First-principles data

* BaRhIrSn2 (P4/nmm), (100) surface, 4.6 Å film: DFT-PBEsol density of states within about 0.2 eV of the Fermi energy 0.597 states/eV per atom
* MgHg₃Zn₂Te₆ (magnesium mercury zinc telluride) (#156): DFT-HSE06 theoretical maximum gap around the Fermi energy 0.665 eV, theoretical energy gap between occupied and unoccupied states 0.665 eV
* intermetallic SrPd₅Bi₂(001) surface (#71), 17.2 Å film: r2SCAN+SOC theoretical band gap 0.0 eV
* RuPt₄NiGe₄ (ruthenium platinum nickel germanide) (#38): r2SCAN+rVV10 density of states within about 0.4 eV of the Fermi energy 0.448 states/eV per atom